compound	space group	system	functional	remark	result	lab value
ordered AlP0.5As0.5	R3m	-3% (0001) biaxial strain	GFN1-xTB (tight binding)	-	cell volume per atom 21 Å³ per atom	-
GaS	-	sheet, on the lattice of GaSe	PW91	-	calculated lowest direct band-gap energy E_dir 1.440 eV	-
FeCoNi6	P4/mmm	-	PBE	doubtful: it includes the strain energy of another functional's geometry	ΔHf 0.0 eV atom⁻¹	-
SnY2ZnS6	P-6m2	-	PBE	-	ΔHf -1.1 eV atom⁻¹	-
ordered W0.75Mo0.25S2	P-6m2	+2.25% (0001) biaxial strain	PBE+D3(BJ)	-	electron effective mass m* 0.63 m_0	-
rutile HfO2	-	-	PBEsol	-	calculated band gap Eg 3.8 eV	HfO2 (phase not stated): band gap 5.6 eV (approximate, gate dielectric)
CaFCl	P4/nmm	-	SevenNet-l3i5 (machine-learned potential)	-	second-order elastic constant C44 27.20 GPa; Hill-averaged Poisson ratio 0.289; longitudinal sound velocity vl (polycrystalline) 5.002 km/s; vt (polycrystal) 2.722 km/s; θD from elastic constants 346.4 K	-
AgBSi	P63/mmc	-	LDA	-	D(E) averaged from about 0.2 eV below to about 0.2 eV above EF 0.149 states/eV per atom	-
layered hexagonal AlN	P63/mmc	-1.5% (10-10) biaxial strain	SevenNet-l3i5 (machine-learned potential)	-	elastic strain energy 3.830 meV atom⁻¹; average in-plane stress (σxx + σyy)/2 (tensile > 0) -4.223 GPa	-
Bi2Sb2SeTe5	-	two-dimensional crystal, uniaxial strain of +3% parallel to the shortest primitive vector, no Poisson relaxation	HSE06+D3(BJ)	-	CBM depth below vacuum 4.6 eV	-
Ca2FeIn2O6	C2/m	-	PBE+U	-	ΔHf -2.2 eV atom⁻¹	-
Ni3Pt2Co3	P4mm	-	rSCAN	-	D(E) averaged from about 0.2 eV below to about 0.2 eV above EF 0.925 states/eV per atom; spin polarization ratio near the Fermi energy -69.03 %; maximum atom-resolved spin moment 2.022 μ_B	-